| crystal | symmetry | theory | remark | result |
|---|---|---|---|---|
| Mo3In | P4/mmm | PET-MAD-S 1.6 (machine-learned potential) | doubtful: it relaxed to a cell whose proportions differ from the given one's by over 8% | modulus of rigidity (Hill average) 60.14 GPa; Hill Young's modulus EH 161.3 GPa; elastic stiffness constant C11 246.7 GPa; elastic stiffness constant C12 120.5 GPa; elastic stiffness constant C13 145.9 GPa; elastic stiffness constant C33 203.8 GPa |
| ordered CoPSe0.5S0.5 | P21 | HSEsol | - | modulus of rigidity (Hill average) 143.3 GPa; Hill Young's modulus EH 333.5 GPa; highest Gamma-point phonon wavenumber of the calculated cell 491.1 cm^-1; energy of mixing ΔE_mix (reference states: CoPSe and CoPS, both in space group P213) 15.25 meV/atom; ν (Hill average) 0.164; isotropic aggregate VP 7.677 km/s |
| TaW3CN3 | Pmm2 | PET-OMat-S (machine-learned potential) | - | modulus of rigidity (Hill average) 198.2 GPa; Hill Young's modulus EH 502.9 GPa; ν (Hill average) 0.269; isotropic aggregate VP 6.367 km/s; vt (polycrystal) 3.581 km/s; Debye temperature derived from elastic moduli 540.7 K |
| ordered LuCl1.5I1.5 | P-6 | DFT (r2SCAN) | - | modulus of rigidity (Hill average) 6.96 GPa; Hill Young's modulus EH 17.03 GPa; elastic stiffness constant C11 7.09 GPa; elastic stiffness constant C12 2.52 GPa; elastic stiffness constant C13 7.61 GPa |
| LiAgGa2Te4 | I-42m | PET-OMAD-S+D3(BJ) (machine-learned potential) | - | modulus of rigidity (Hill average) 14.02 GPa; Hill Young's modulus EH 37.82 GPa; elastic stiffness constant C11 53.97 GPa; elastic stiffness constant C12 34.92 GPa; elastic stiffness constant C13 35.70 GPa; elastic stiffness constant C33 54.09 GPa |
| Nb4InZnC2 | P-6m2 | MACE-MPA-0 (machine-learned potential) | - | modulus of rigidity (Hill average) 76.27 GPa; Hill Young's modulus EH 196.3 GPa; elastic stiffness constant C11 257.6 GPa; elastic stiffness constant C12 108.4 GPa; elastic stiffness constant C13 104.9 GPa; elastic stiffness constant C33 234.8 GPa |
| Al3BP4 | Cm | DFT (r2SCAN) | - | modulus of rigidity (Hill average) 60.87 GPa; Hill Young's modulus EH 151.6 GPa; highest Gamma-point phonon wavenumber of the calculated cell 597.4 cm^-1; energy of mixing ΔE_mix (reference states: BP and AlP, both in space group P63mc) 196.5 meV/atom; ν (Hill average) 0.245; HV (empirical estimate) 9.191 GPa |
| K2Pb2S3 | C2/m | PET-OMAD-S (machine-learned potential) | - | modulus of rigidity (Hill average) 9.58 GPa; Hill Young's modulus EH 24.47 GPa; ν (Hill average) 0.278; isotropic aggregate VP 2.672 km/s; vt (polycrystal) 1.483 km/s; Debye temperature derived from elastic moduli 154.8 K |